Calculated properties

| Formula | System | Functional | d_av(Mn–O_carboxyl) [Å] | Average distance from manganese to the coordinated amino nitrogen [Å] | ⟨r(Mn–O_OH)⟩ [Å] | Mean bond length ⟨Mn–O_w⟩ [Å] | no. of H-bonds donated to outer H₂O | Number of hydrogen bonds donated to the solute by outer-shell water molecules |
|---|---|---|---|---|---|---|---|---|
| aqueous [Mn(C2H4NO2)(OH)(H2O)3] | octahedral, sextet, ligand bound by 1 amine N and 1 carboxyl O; ligand, in any protonation state: glycinate | B3LYP-D4/C-PCM with 12 explicit outer waters | 2.239 | 2.287 | 2.095 | 2.280 | 7 | 7 |